Q: What does r2SCAN on r2SCAN+rVV10 geometries give for a surface Si atom (bonded to 4 O, and to O of the adsorbate; 1.4 Å below the adsorbate-free surface's top heavy atom) beside intact adsorbed Ti(OMe)4 on am-SiO₂ with a surface OH concentration of 4.1 per nm² (coverage 0.69 × 10¹⁴ cm⁻²) (remark: one small patch, and a learned potential made the glass; the surface is metastable, as it has a lower form)?
A: The Bader charge of Si (ground state) is 3.24 e and the Bader charge of Si (with the core hole, counting its charge) is 3.42 e.

Q: What does r2SCAN on r2SCAN+rVV10 geometries give for a Si atom (in SiH3; bonded to 3 H, and to Si of the surface; one of 2 alike) of reacted Si2H6 (split into 2 × SiH3 (on Si)) on clean Si(100)-p(2×2) surface with asymmetric dimers (coverage 0.85 × 10¹⁴ cm⁻²) (remark: other products may be lower)?
A: The Bader charge of Si (ground state) is 2.04 e, the Bader charge of Si (with the core hole, counting its charge) is 0.82 e, the adsorbate's gain of Bader electrons with the core hole (which overstates the charge transfer) is 0.91 and the range of the initial-state Si 2p3/2 shifts over the like atoms (highest less lowest) is 0.22 eV.